| compound | system | method | remark | valence band maximum relative to the vacuum above [eV] | conduction band minimum relative to the vacuum above [eV] |
|---|---|---|---|---|---|
| a bilayer of SnSSe (S-Sn-Se from the bottom) on HfSe2 in AbC BcA stacking | sites lettered from the bottom, anions in capitals, strained to a common lattice | rev-vdW-DF2 | not checked against measurements | -5.505 | -5.352 |
| 4-layer stack of WSi2N4 in AbBcBbA BcCaCcB CaAbAaC BcCaCcB stacking | stacking sequence read from the bottom up, capital letters denote anions | rev-vdW-DF2 | not checked against measurements | -5.205 | -3.416 |
| bilayer of BiTeBr (Te-Bi-Br from the bottom) on BiTeBr (Br-Bi-Te from the bottom) in AcB CaB stacking | stacking sequence read from the bottom up, capital letters denote anions | LDA | not checked against measurements | -6.113 | -5.042 |
| ZrSSe/HfSe₂ heterobilayer (top/bottom) in AbC/AcB stacking, upper layer Se-Zr-S bottom to top | site order bottom to top, uppercase = anion, coherently strained layers | rev-vdW-DF2 | not checked against measurements | -5.554 | -5.322 |